formula & space group & system & functional & result \\
\hline
monoclinic MoTiY$_{2}$CSi$_{2}$ & Cm, #8 & Cm-type order, 100% pairs of dissimilar atoms & PBEsol+DMFT & largest screened d-shell local moment in the paramagnetic phase 0.141 Bohr magnetons; largest instantaneous d-shell moment m$_{inst}$ 1.724 Bohr magnetons; QP mass enhancement 1.089 \\
cubic barium vanadium sulfide & Pm$\bar{3}$m, #221 & P = 4 GPa & PBEsol+DMFT & largest screened d-shell local moment in the paramagnetic phase 0.405 Bohr magnetons; largest instantaneous d-shell moment m$_{inst}$ 1.838 Bohr magnetons; QP mass enhancement 1.341 \\
tetragonal MnNi$_{3}$Y$_{2}$Ge$_{4}$ & P$\bar{4}$m2, #115 & (001) in-plane biaxial strain of -0.8% & PBEsol+DMFT & largest screened d-shell local moment in the paramagnetic phase 2.918 Bohr magnetons; largest instantaneous d-shell moment m$_{inst}$ 3.243 Bohr magnetons \\
trigonal W$_{3}$NbS$_{3}$Se$_{5}$ & P3m1, #156 & - & PBEsol+DMFT & largest screened d-shell local moment in the paramagnetic phase 0.229 Bohr magnetons; largest instantaneous d-shell moment m$_{inst}$ 1.707 Bohr magnetons; QP mass enhancement 1.121 \\
orthorhombic PtCuNi & Imma, #74 & P = 4.5 GPa & PBEsol+DMFT & largest screened d-shell local moment in the paramagnetic phase 0.439 Bohr magnetons; largest instantaneous d-shell moment m$_{inst}$ 1.017 Bohr magnetons; QP mass enhancement 2.186 \\
monoclinic Cr$_{2}$CaO$_{5}$ & P2$_{1}$/m, #11 & in the SrCr$_{2}$O$_{5}$ lattice & PBEsol+DMFT & largest screened d-shell local moment in the paramagnetic phase 1.920 Bohr magnetons; largest instantaneous d-shell moment m$_{inst}$ 2.301 Bohr magnetons \\
orthorhombic PdPtFeMn & Imm2, #44 & in the MnFePtNi lattice & PBEsol+DMFT & largest screened d-shell local moment in the paramagnetic phase 3.116 Bohr magnetons; largest instantaneous d-shell moment m$_{inst}$ 3.393 Bohr magnetons \\
tetragonal Co$_{6}$PtMo & P4/mmm, #123 & - & PBEsol+DMFT & largest screened d-shell local moment in the paramagnetic phase 0.654 Bohr magnetons; largest instantaneous d-shell moment m$_{inst}$ 1.762 Bohr magnetons; QP mass enhancement 1.741 \\
orthorhombic CuBaSO & Pmmm, #47 & +0.75% uniaxial strain parallel to [001] & PBEsol+DMFT & largest screened d-shell local moment in the paramagnetic phase 0.007 Bohr magnetons; largest instantaneous d-shell moment m$_{inst}$ 0.362 Bohr magnetons; QP mass enhancement 1.001 \\
rhombohedral Ti$_{3}$Te$_{4}$ & R$\bar{3}$, #148 & - & PBEsol+DMFT & largest screened d-shell local moment in the paramagnetic phase 0.295 Bohr magnetons; largest instantaneous d-shell moment m$_{inst}$ 1.625 Bohr magnetons; QP mass enhancement 1.284 \\
tetragonal SnCuMn$_{2}$S$_{4}$ & I$\bar{4}$2m, #121 & - & PBEsol+DMFT & largest screened d-shell local moment in the paramagnetic phase 4.196 Bohr magnetons; largest instantaneous d-shell moment m$_{inst}$ 4.268 Bohr magnetons \\
NbO & Pm-3m & -0.75% uniaxial strain along [111] & PBEsol+DMFT & largest screened d-shell local moment in the paramagnetic phase 0.119 Bohr magnetons; largest instantaneous d-shell moment m$_{inst}$ 1.582 Bohr magnetons; QP mass enhancement 1.132 \\